Formula  Space group  System  Functional  Remark  Result
Bi2Sb4S3Te6  Cm  sheet, 1 layer  r2SCAN+D3(BJ)  -  hole eff. mass (directional harmonic avg.) 0.255 m_e
monoclinic CaPbBi$_2$As$_2$O$_{12}$  C2  -  GGA-PBEsol  -  hole eff. mass (directional harmonic avg.) 0.865 m_e; energy relative to the composition-weighted average of CaBiAsO$_6$ and PbBiAsO$_6$ in their P312 forms 5.119 meV atom⁻¹
monoclinic ordered Hf$_{0.75}$Ti$_{0.25}$SSe  Pm  sheet, 1L nanosheet  LDA  doubtful: the gap is so narrow that the bands may be inverted  hole eff. mass (directional harmonic avg.) 0.163 m_e
monoclinic CaPb$_2$SnTe$_2$S$_2$  P2/m  -  HSE  doubtful  hole eff. mass (directional harmonic avg.) 0.070 m_e
Sn3S4Se2  C2/m  sheet, 1 layer  r2SCAN+D3(BJ)  -  hole eff. mass (directional harmonic avg.) 0.418 m_e
orthorhombic ordered Ga$_2$S$_2$Te$_{0.75}$Se$_{0.25}$  Pmm2  -  GGA-PBEsol  doubtful  hole eff. mass (directional harmonic avg.) 1.778 m_e
monoclinic Li$_2$CdSiTe$_2$Se$_2$  C2  -  rev-vdW-DF2  -  hole eff. mass (directional harmonic avg.) 1.312 m_e; energy relative to the composition-weighted average of Li$_2$CdSiSe$_4$ and Li$_2$CdSiTe$_4$ in their I-42m forms 3.113 meV atom⁻¹
monoclinic Mg$_3$SnSTe$_2$Se  Cm  -  r²SCAN  -  hole eff. mass (directional harmonic avg.) 0.410 m_e; median optical transition energy 4.104 eV; energy relative to the composition-weighted average of Mg$_3$SnSSe$_3$ and Mg$_3$SnSTe$_3$ in their Cm forms 16.40 meV atom⁻¹
triclinic ordered AgGaSe$_{1.75}$S$_{0.25}$  P1  -  PBEsol+D3  -  hole eff. mass (directional harmonic avg.) 0.175 m_e
orthorhombic SrSbO$_2$Cl  Cmcm  -  r²SCAN  -  hole eff. mass (directional harmonic avg.) 2.563 m_e
tetragonal SrGa$_2$S$_4$  I422  -  SCAN  -  hole eff. mass (directional harmonic avg.) 0.862 m_e
orthorhombic MgGeSbAs  I2$_1$2$_1$2$_1$  -  r²SCAN  -  hole eff. mass (directional harmonic avg.) 0.146 m_e; energy relative to the composition-weighted average of MgGeAs$_2$ and MgGeSb$_2$ in their I-42d forms 24.34 meV atom⁻¹
triclinic CsLiCdO$_2$  P-1  -  r2SCAN+D4  doubtful  hole eff. mass (directional harmonic avg.) 2.606 m_e
H6Cd2SeSBr6  P1  -  r2SCAN+D3(BJ)  doubtful  hole eff. mass (directional harmonic avg.) 1.105 m_e
wurtzite-stannite Ag2ZnGeS4  -  -  GGA-PBEsol  -  hole eff. mass (directional harmonic avg.) 0.358 m_e; G$_H$ 21.54 GPa; Hill-averaged Young's modulus 58.48 GPa; ν$_H$ 0.357; polycrystalline longitudinal sound velocity 4.496 km/s
Ti2Ru3Sb2  R3m  -  GGA-PBEsol  -  hole eff. mass (directional harmonic avg.) 0.688 m_e; G$_H$ 89.66 GPa; Hill-averaged Young's modulus 233.4 GPa; single-crystal elastic constant C11 327.6 GPa; single-crystal elastic constant C12 139.0 GPa